4H-SiC in P6_3mc, Sc-on-Si substitution neighboring a Si-on-C antisite (Sc_Si–Si_C), 4H polytype, charge 0, spin 1/2, on the quasi-cubic site of C and the quasi-cubic site of Si, about C3v symmetry, nucleus: Sc with 4 C at 2.07 to 2.28 Å and 4 Si at 2.53 to 2.63 Å, part of the defect, 2.53 Å from the atom with the most spin
functional: DFT-HSE06
remark: transition-metal guests' couplings missed their lab check
⁴⁵Sc principal hyperfine coupling constant (smallest in magnitude): 9.24 MHz
principal ⁴⁵Sc hyperfine coupling constant (second largest in magnitude): 9.24 MHz
scandium-45 principal hyperfine parameter of greatest magnitude: 92.1 MHz
⁴⁵Sc contact hyperfine coupling due to core spin polarization: -19.3 MHz

monoclinic HfO2 in P21/c, Sc on Hf's site next to W on Hf's site, charge +2, spin 1/2, about C1 symmetry, nucleus: Sc with 7 O at 2.09 to 2.30 Å, part of the defect, 2.18 Å from the atom with the most spin
functional: DFT-HSE06
remark: transition-metal guests' couplings missed their lab check
⁴⁵Sc principal hyperfine coupling constant (smallest in magnitude): -10.4 MHz
principal ⁴⁵Sc hyperfine coupling constant (second largest in magnitude): -11.3 MHz
scandium-45 principal hyperfine parameter of greatest magnitude: -12.0 MHz
⁴⁵Sc contact hyperfine coupling due to core spin polarization: 1.08 MHz